formula & space group & theory & bulk modulus [GPa] \\
\hline
orthorhombic BaAgScSe$_3$ & Cmcm, orthorhombic & r²SCAN & 51 \\
tetragonal Be$_2$Si$_2$C$_3$ & P4$_2$/nmc, tetragonal & r²SCAN & 209 \\
orthorhombic TiPd$_5$In$_4$ & Cmmm, orthorhombic & r²SCAN & 135 \\
hexagonal MgZr$_2$N & P6$_3$/mmc, hexagonal & r²SCAN & 106 \\
rhombohedral ScHfTi$_2$N$_4$ & R-3m, rhombohedral & r²SCAN & 263 \\
epsilon-Cu$_3$Sb & - & r²SCAN & 97 \\
orthorhombic HfTcSi$_2$ & Pbam, orthorhombic & r²SCAN & 195 \\
hexagonal Ba$_4$Eu$_4$Zn$_3$PtO$_{15}$ & P6$_3$mc, hexagonal & r²SCAN & 109 \\
tetragonal ZrCo$_2$GaAl$_4$ & I4/mmm, tetragonal & r²SCAN & 133 \\